First-principles data

When a Ge•(O₂Ge) dangling bond near the Ge(001)/GeO2 boundary in interface model 2 (1.1 Å into the amorphous GeO2 from interface 1, total charge 0, reaction: Ge• + HCl → Ge-Cl + H) is calculated with RPBE (remark: one path at one site in one model; the released atom ends up bonded, not free; may include a change elsewhere in the stack; not checked against measurements), the energy of the transition state relative to the neutral dangling bond alone and HCl in the gas is 1.35 eV.